Calculated properties

1. otherwise H-covered Si(110), reaction SiH3Cl(g) → SiH2Cl* + H* (dissociative adsorption) at two bonded surface atoms (bare Si and bare Si), 1.25 nm² cell: transition-state theory on HSE06-D3(BJ)//r²SCAN+rVV10 with a CCSD(T) cluster correction (remark: r2SCAN+rVV10 missed its lab check on barriers) common logarithm of the rate constant in s⁻¹ for the adsorbed reactant to cross the barrier at 800 °C 10.7, common logarithm of the rate constant in s⁻¹ for the adsorbed reactant to cross the barrier at 1000 °C 10.9
2. amorphous Si3N4 with surface densities of 4.3 NH2 and 4.3 NH per nm², reaction [C5HF6O2]* + Hf(NMe2)4 → NMe2* + [C5HF6O2]Hf(NMe2)3 (Hf(NMe2)4 = tetrakis(dimethylamido)hafnium) at a full inhibitor layer of hexafluoroacetylacetone (enol) (bound by Hhfac + NH2* → C5HO2F6* + NH3; 1.7 per nm²), less one molecule per cell,, supercell area of 1.16 nm²: optB88-vdW//r²SCAN+rVV10 (remark: not checked against measurements; from a constrained structure, not a true saddle; its edge-sharing tetrahedra may be unusually reactive; one patch of a glass that a learned potential made; the slab has a lower form) transition-state energy relative to the separated reactants 1.25 eV, barrier height measured from the adsorbed state 2.58 eV